Within HSE06 on r²SCAN geometries, an O atom (bonded to 2 In and 2 Ga; 3.84 Å from the defect) at interstitial H (charge +1; as a hydroxyl; nearest metals Ga at 2.3 Å, Zn at 2.6 Å, In at 2.8 Å, In at 2.9 Å and In at 3.0 Å) in InGaZnO4 in the amorphous phase (remark: such values missed their lab check; a learned potential made the glass; includes a lasting rearrangement of the glass) is found to have an electric quadrupole coupling constant C_Q of the O-17 nucleus of -3.31 MHz.
Within PBE0-D3(BJ)//ωB97X-D3(BJ), the gas-phase complex formed between MoOF4 and cyclic OSiH2OSiH2OSiH2 before they react to yield MoO(OSiH2OSiH2OSiH2F)F3 (singlet; second reactant: a molecular model of a siloxane ring of three Si; surface modeled: silica) (remark: not checked against measurements) is found to have a H(298 K) − ΣH(free reactants, 298 K) of -48.1 kJ/mol.